Calculated properties

Within RPBE//rev-vdW-DF2, *SiF3I → *SiF3 + *I on C54-TiSi2(111) (Si-terminated) is found to have an apparent activation energy relative to the gas-phase reactant of 0.63 eV.

The reaction Bi (adatom) + P (top layer) → Bi (top layer) + P (adatom) (an adatom's exchange into the top layer) on GaP(110) surface without adsorbates (1.25 nm² simulation cell) was studied in r2SCAN+rVV10 (remark: not checked against measurements; a lower path may exist), where its forward reaction barrier, E_a,fwd equals 1.98 eV and its reverse reaction barrier equals 0.86 eV.

Within r2SCAN meta-GGA, chromium incorporated on the silicon sublattice in 4H-silicon carbide (ground-state structure at each charge state q) (remark: not checked against measurements) is found to have a relaxation volume ΔV_rel of the 0 charge state of 3.0 Å³, a rate of change of formation energy with (001) in-plane biaxial tensile strain at charge 0 of -88 meV/% and a strain derivative of the defect formation energy under uniaxial tension along [100], charge state 0 of -35 meV/%.

Nickel incorporated on the silicon sublattice in MoSi2 (molybdenum disilicide) [I4/mmm, tetragonal] was studied in RPBE + defect scattering theory (remark: not checked against measurements; only the initial slope, as a whole at.% may add far less; may not be converged with the cell's size; it's magnetic in only some functionals), where its orientationally averaged specific residual resistivity (dilute limit) equals 206 μΩ cm per at.%.

An oxygen–hafnium divacancy in HfZrO4 (HZO) [Pc, monoclinic] (polar orthorhombic phase, Hf and Zr in alternate (001) planes, charge -3, spin 1/2, on the O site with 2 Hf and 1 Zr at a mean 2.11 Å, about C1 symmetry, nucleus: Hf with 7 O at 2.04 to 2.24 Å, 3.4 Å from the atom with the most spin) was studied in DD-PBE0 on HSE06 geometries (remark: hardly checked against measurements for such a metal; the isotropic part lacks core polarization), where its isotropic component of the ¹⁷⁷Hf hyperfine tensor equals 9.60 MHz and its ¹⁷⁷Hf dipolar HFC A_dip (A∥ = A_iso + 2A_dip) equals -0.20 MHz.

Within ωB97M-V//ωB97X-D3(BJ), Cl⁻ formation from gas-phase COCl2⁻ by neutral loss of ClCO (remark: not checked against measurements) is found to have an E_diss at 0 K of 0.91 eV.

an unsupported 6-cation-layer (010) slab cleaved from ferroelectric o-ZrO2 (Pca21) (polar c axis, bare surfaces) was studied in r2SCAN+rVV10 (remark: not checked against measurements), where its relative polar displacement (film center/bulk, along P_bulk) equals 112 %, its mid-film cation–anion polar displacement (in-plane magnitude) equals 0.323 Å and its magnitude of the relative cation–anion displacement along the surface normal in the middle of the slab equals 0.000 Å.

Within RPBE, the coincidence interface of Al3Sc(111) with Ti(0001) (matched at 1:4 surface cells, rotated by 0°, Ti strained by -1.6% and -1.6%) (remark: not checked against measurements; an idealized interface) is found to have a work of separation for cleavage within the Al3Sc, with its interfacial layer left attached of 2.18 J m-2.

the gas-phase dissociative electron attachment e⁻ + SiF3(OSiMe3) → SiF2(OSiMe3) + F⁻ was studied in PBE0-D3(BJ)//ωB97X-D3(BJ) (remark: not checked against measurements), where its thermochemical reaction threshold ΔE(0 K) equals 3.57 eV.

antipolar orthorhombic (Pbca) ZrO2 with Al on 3.12% of the cation sites and F on 1.56% of the anion sites (stress-free, one quasi-random Zr31AlO63F cell) was studied in r2SCAN+rVV10, where its effective coordination number of F equals 2.7 and its average bond length of F equals 2.241 Å.

Tantalum incorporated on the titanium sublattice in rock-salt titanium nitride was studied in DFT (PBEsol) (remark: not checked against measurements), where its formation energy relative to the unstrained crystal at -1.5% hydrostatic volume strain equals 81 meV, its formation energy relative to the unstrained crystal at +1.5% hydrostatic volume strain equals -76 meV, its formation energy relative to the unstrained crystal at -2% biaxial strain in the (001) plane equals 196 meV, its formation energy relative to the unstrained crystal at +2% biaxial strain in the (001) plane equals -144 meV, its change in defect formation energy at -1% strain under uniaxial stress along [100] equals 38 meV and its change in defect formation energy at +1% strain under uniaxial stress along [100] equals -32 meV.

Within transition-state theory on ωB97M-V//PBE0-D3(BJ), the gas-phase reaction GaMe3 + HF → GaMe2F + CH4 (remark: not checked against measurements; the barrier from the reactants' complex may be much higher) is found to have a log10(k′/s⁻¹), with k′ the pseudo-first-order rate constant at 100 Pa co-reactant and 200 °C of 1.3, a log10(k′/s⁻¹), with k′ the pseudo-first-order rate constant at 100 Pa co-reactant and 300 °C of 1.6 and a log10(k′/s⁻¹), with k′ the pseudo-first-order rate constant at 100 Pa co-reactant and 400 °C of 1.9.

Within r2SCAN on HSE06 geometries, the complex formed by a missing aluminum atom and chlorine incorporated on the oxygen sublattice in alpha-aluminum oxide [R-3c, rhombohedral] (charge +1, spin 1/2, about C1 symmetry, nucleus: Cl with 1 O at 1.67 Å and 2 Al at 2.55 to 2.57 Å, part of the defect, 2.26 Å from the atom with the most spin) (remark: the ground state is unsure; the isotropic part lacks core polarization; in a test radical the isotropic part was over 25% off the all-electron value) is found to have a ³⁵Cl isotropic hyperfine coupling constant of 92.6 MHz and a b(³⁵Cl) (with A∥ = a + 2b) of 39.4 MHz.

niobium at the Σ5 (001) twist grain boundary in body-centered cubic molybdenum (A = 0.99 nm² per solute) was studied in r2SCAN meta-GGA (remark: only its sign was checked against measurements), where its solute-induced change in the work of separation per solute atom in the Rice-Wang model, solute staying where cleavage leaves it (negative = embrittling) equals 0.02 eV and its change in work of separation per unit area (solute left in its as-cleaved position) equals 0.00 J m-2.

the gas-phase dissociative ionization e⁻ + AsH(vinyl) → AsH + C2H3⁺ + 2 e⁻ was studied in CCSD(T)//ωB97X-D3(BJ) (remark: not checked against measurements), where its thermochemical reaction threshold ΔE(0 K) equals 11.56 eV.

Within HSE06 on r2SCAN+rVV10 geometries, yttrium substituted on the hafnium site at the 180° domain wall on (010) in ferroelectric Pca2_1 HfO2 (with the tetragonal pattern reversed and the polar layers in register, which is locally Pbca, charge -1, defect at (0, 0, 0) of the non-polar parent's cell, one defect per 53 Å² of wall, wall moving with oxygen staying in its cation tetrahedron) (remark: not checked against measurements; uncorrected for its images' field, which can attract the wall) is found to have an energy barrier for the domain wall to step through the defect in the easier direction of 1.789 eV, an energy barrier for the domain wall to step through the defect in the harder direction of 1.814 eV, a maximum cumulative energy rise as the domain wall passes the defect, easier direction of 2.111 eV and an overall activation energy for the domain wall to cross the defect, harder direction of 2.153 eV.